Computed values

InGaAlN₃ in No. 9 by PBEsol (remark: doubtful) => direction-averaged hole mass mh (harmonic mean) 0.415 m_0